DFT results

Task: estimate the r²SCAN result for the Si_C defect near the polar-face SiO₂/4H-SiC interface (1.1 Å into the 4H-SiC from interface 1, the Si face, (0001), of 4H-SiC against SiO2, at a site bonded to 4 Si) (remark: one site in one model; one charge is only metastable; the same calculation in HSE06 missed its lab check).
Answer: (+2/+1) charge transition level above the VBM of 4H-SiC -0.67 eV and (+1/0) charge transition level above the VBM of 4H-SiC -0.08 eV